{"compound": "ordered Hg0.5Cd0.5Te", "space_group": "Cm, no. 8", "system": "conduction-band electrons", "method": "r2SCAN + spin-orbit coupling", "remark": "The undoped crystal's own electrons and holes change the coefficient by 10 μV/K or more up to 10¹⁸ per cm³ at 600 K and up to 10¹⁸ at 900 K, and the second set's often at heavier doping and lower temperature too. Those values hang on the gap, and on giving electrons and holes the same relaxation time. r2SCAN usually makes a gap too narrow. HSE06 gives these bands a gap of 0.46 eV", "peak τ-scaled power factor σS²/τ at 300 K [×10¹⁰ W/(m K² s)]": 0.48, "peak τ-scaled power factor σS²/τ at 600 K [×10¹⁰ W/(m K² s)]": 1.8, "peak τ-scaled power factor σS²/τ at 900 K [×10¹⁰ W/(m K² s)]": 3.8}
{"compound": "Sc2MgSe4 spinel", "system": "conduction-band electrons", "method": "HSE06 + spin-orbit coupling", "highest power factor normalised by the relaxation time at 300 K with a Seebeck coefficient of magnitude no less than 100 microvolts per K [×10¹⁰ W/(m K² s)]": 2.6, "highest power factor normalised by the relaxation time at 600 K with a Seebeck coefficient of magnitude no less than 100 microvolts per K [×10¹⁰ W/(m K² s)]": 12}
{"compound": "ZnCaSrAsP", "space_group": "Cmc2_1, no. 36", "system": "conduction-band electrons", "method": "r2SCAN + spin-orbit coupling", "peak τ-scaled power factor σS²/τ at 300 K [×10¹⁰ W/(m K² s)]": 4.6, "peak τ-scaled power factor σS²/τ at 600 K [×10¹⁰ W/(m K² s)]": 14, "peak τ-scaled power factor σS²/τ at 900 K [×10¹⁰ W/(m K² s)]": 25}
{"compound": "AuKSe", "space_group": "Cmcm, no. 63", "system": "conduction-band electrons", "method": "HSE06 + spin-orbit coupling", "highest power factor normalised by the relaxation time at 600 K with a Seebeck coefficient of magnitude no less than 100 microvolts per K [×10¹⁰ W/(m K² s)]": 13}